* Sr<sub>7</sub>Cu<sub>4</sub>Tc<sub>6</sub>O<sub>21</sub> (strontium copper technetium oxide) [C2/m]: r²SCAN+U incompressibility 147 GPa
* Co<sub>5</sub>Ge<sub>3</sub> (cobalt germanide) [C2/c]: r²SCAN maximum atomic magnetic moment μ<sub>max</sub> 1.48 Bohr magnetons, volume magnetization μ<sub>0M</sub> 0.00 T, modulus of the electron spin polarization P(E<sub>F</sub>) 0.00 %, energy of the lowest non-ferromagnetic order relative to the ferromagnetic state -21 meV per magnetic atom
* Pt<sub>2</sub>Al<sub>3</sub>Si (platinum aluminum silicide) [R3m]: r²SCAN density 8.27 g cm⁻³, formation energy with respect to competing phases 24 meV/atom, atomization energy per atom 5.35 eV/atom, electronic density of states at the Fermi level N(E<sub>F</sub>) 0.37 per eV per atom
* TiTaO<sub>3</sub> (titanium tantalum oxide) [P-1]: r²SCAN+U maximum atomic magnetic moment μ<sub>max</sub> 0.61 Bohr magnetons, volume magnetization μ<sub>0M</sub> 0.00 T, energy of the lowest non-ferromagnetic order relative to the ferromagnetic state -33 meV per magnetic atom
* orthorhombic MnNiGe [Pnma]: r²SCAN incompressibility 119 GPa
* Ca<sub>2</sub>RuIn intermetallic [R3m]: r²SCAN V/N 27 Å³/atom
* FeTa2Te6 [C2/m]: r²SCAN+rVV10 density 8.09 g cm⁻³, formation energy with respect to competing phases 16 meV/atom, atomization energy per atom 4.38 eV/atom, electronic density of states at the Fermi level N(E<sub>F</sub>) 0.19 per eV per atom
* NaNbO<sub>3</sub> (sodium niobium oxide) [P6<sub>3</sub>/mmc]: r²SCAN density 3.98 g cm⁻³, formation energy with respect to competing phases 204 meV/atom, atomization energy per atom 5.74 eV/atom; vs measured: NaNbO3 (orthorhombic, Pbcm): density = 4.55 g/cm³
* BaGe2O4 [P3]: r²SCAN density 4.83 g cm⁻³, formation energy with respect to competing phases 120 meV/atom, atomization energy per atom 5.09 eV/atom
* LiMn<sub>2</sub>F<sub>9</sub> (lithium manganese fluoride) [P321]: HSE06 theoretical minimum direct energy gap 5.19 eV, density 3.16 g cm⁻³, formation energy with respect to competing phases -22 meV/atom
* NaCaNi<sub>2</sub>Ti<sub>8</sub>N<sub>12</sub> [C2/m], (100)-oriented surface: learned potential, on a structure that it relaxed and DFT didn't oxygen adsorption energy predicted by a machine-learning interatomic potential on a structure optimised by the potential rather than by DFT 1.33 eV
* Ta3Ir3Bi2 [P21/c]: r²SCAN+rVV10 total magnetic moment per atom 0.0 μ_B/atom
* BaAuGaSe<sub>3</sub> (barium gold gallium selenide) [P4/nmm]: r²SCAN heat of formation -1.0 eV/atom
* MgSb4Te4 [R-3m]: r²SCAN+rVV10 V/N 32 Å³/atom
* PaMn<sub>3</sub>Ni<sub>2</sub> intermetallic [Amm2]: r²SCAN V/N 15 Å³/atom
* Mg<sub>5</sub>Si (magnesium silicide) [P2<sub>1</sub>/m]: r²SCAN density 1.86 g cm⁻³, formation energy with respect to competing phases 75 meV/atom, atomization energy per atom 2.23 eV/atom, electronic density of states at the Fermi level N(E<sub>F</sub>) 0.28 per eV per atom